DFT results

a regular Si-O bond near the interface of amorphous Y2O3 on amorphous SiO2, 0.7 Å into the amorphous SiO2 from interface 1, total charge 0, reaction: among the atoms of Si-O + a free H atom, a step that breaks Y-O, Y-O and Si-O and forms Y-O, Y-O, Y-O and O-H by HISS (remark: one path at one site in one model; an end point may not be fully relaxed; may include a change elsewhere in the stack; not checked against measurements) -> energy of the initial state relative to the neutral site alone and a free H atom 0.26 eV, energy of the final state relative to the neutral site alone and a free H atom -0.32 eV